Calculated properties

Compound & Symmetry & Case & Method & Result \\
\hline
ordered W0.5Mo0.5Si2 & - & (100)-cut slab, thickness ≈ 8 Å, indexed as {001} in the underlying tetragonal cell, Al substituted for the outermost Si & DFT-LDA & work function 3.48 eV \\
Ge3As4 & P31c, trigonal & O-on-As substitution (OAs) (site 2 of 4), 1 out of 16 & DFT (PBEsol) & substitution energy -1.28 eV \\